[GGA-PBEsol] SnAuTi4C2 [P-6m2]: elastic constant C33 = 299.6 GPa, elastic constant C44 = 60.09 GPa, Poisson's ratio (Hill average) = 0.296, longitudinal speed of sound in a polycrystal = 5.784 km/s, transverse speed of sound in a polycrystal = 3.112 km/s, elastic Debye temperature = 429.0 K
[MS1] Cu2SiO3 [Imm2]: calculated band gap = 0.00 eV